Calculated properties

formula  space group  case  functional  remark  B0 [GPa]
Ru3Ir2Co7  P3m1  -  PET-OMat-S (machine-learned potential)  -  210
CdTi4SiC2  P-6m2  lattice parameters set to Ti4InSiC2 values  HSE06  -  152
Mg2HfZrN4  P2/m  -  r²SCAN  -  193
Ca6AlSnO2  Fm-3m  -  PET-OMat-S (machine-learned potential)  -  51
BiPtS  P2_13  -  PET-MAD-S 1.6 (machine-learned potential)  -  95
WHfSi2C4  P3m1  P3m1 ordering, 30% unlike pairs  PET-OMAD-S (machine-learned potential)  -  196
TaMo  Fd-3m  on the lattice of WMo  r²SCAN  -  293
Mo15Nb  Pm-3m  -  GGA-PBEsol  -  276
BSeS  P-1  -  vdW-DF2  -  14
Y2Zn2Cd  P4/mbm  on the lattice of Y2Zn2In  r²SCAN  -  66
ZnMg2Se2Te  I-4m2  -  GGA-PBEsol  -  48
Ni3GaC  Pm-3m  -  GGA-PBEsol  -  223
Pt3Pd3Ta2  Pmmm  -  SevenNet-0 (machine-learned potential)  -  236
Hf3InN  Pm-3m  -  PET-OMAD-S (machine-learned potential)  -  148
CuCs5O2Te  P4/mmm  -  r²SCAN  -  20
Au8In2Bi  P-1  -  MACE-MPA-0 (machine-learned potential)  doubtful  85
Lu3TlC  Pm-3m  -  PET-OMat-S (machine-learned potential)  -  85
Sn2NbS6  C2/m  lattice parameters set to VSn2S6 values  rVV10  -  48
Sc2LiCu2  I4/mmm  on the lattice of Sc2PtCu2  MACE-MPA-0 (machine-learned potential)  -  73
RhCaN  P4_2/mmc  -  SevenNet-l3i5 (machine-learned potential)  -  93
NiZrSi3  P2/m  -  MACE-MPA-0 (machine-learned potential)  -  141
AsNi2GaO6  R3  lattice parameters set to SbNi2GaO6 values  GGA-PBEsol  -  137
SnBr2 (stannous bromide)  P-3m1  lattice parameters set to GeBr2 values  BEEF-vdW  -  22
GaCoPdHf  F-43m  -  HSE06  -  156